m-HfO$_{2}$, carbon-niobium pair (CO–NbHf), charge +2, spin 1/2, on the O site with 3 Hf at a mean 2.08 Å, about C1 symmetry, nucleus: Nb with 6 O at 1.99 to 2.19 Å and 1 C at 2.02 Å, part of the defect, 2.02 Å from the atom with the most spin by r²SCAN on HSE06 geometries (remark: transition-metal guests' couplings missed their lab check; the orbital term is left out, and may be large; in a test radical the isotropic part was over 25% off the all-electron value) => axial ⁹³Nb hyperfine coupling b (A∥ = a + 2b) -12.2 MHz
monoclinic O$_{2}$Zr, nitrogen-niobium pair (NO–NbZr), charge -1, spin 1/2, on the O site with 4 Zr at a mean 2.21 Å, about C1 symmetry, nucleus: Nb with 6 O at 2.03 to 2.28 Å and 1 N at 2.04 Å, part of the defect and with the most spin by r²SCAN on HSE06 geometries (remark: transition-metal guests' couplings missed their lab check; the orbital term is left out, and may be large; in a test radical the isotropic part was over 25% off the all-electron value) => axial ⁹³Nb hyperfine coupling b (A∥ = a + 2b) -82.3 MHz